Calculated properties

OH-terminated α-cristobalite SiO2(101) with 4.9 single Si-OH groups per nm², band of the Si-O stretch of OH bonded to Si (the lower in wavenumber of 2 such; 2 modes per cell) at the reacting site after the step O-H* + Mo(NMe2)4 → O-Mo(NMe2)3* + HNMe2, lateral cell size 1.6 nm² by rev-vdW-DF2 (remark: not checked against measurements; the product may have lower forms) → infrared intensity I⊥ (per cell, field perpendicular to the surface plane) 48 km/mol
β-Si3N4(0001) with surface densities of 6.0 nm⁻² for NH2 and 6.0 nm⁻² for NH, band of the free N-H stretch of hydrogen-bonded NH2 bonded to Hf and Si (the higher in wavenumber of 2 such; one mode per cell) at the reacting site before the step N-H* + N-Hf(NH2)3* → (N)2Hf(NH2)2* + NH3 (earlier: HfCl4 binds at N-H and loses Cl as HCl, then NH3 replaces the grafted group's Cl with NH2, releasing HCl (three times)), lateral cell size 1.5 nm² by rev-vdW-DF2 (remark: not checked against measurements) → infrared intensity I⊥ (per cell, field perpendicular to the surface plane) 2.6 km/mol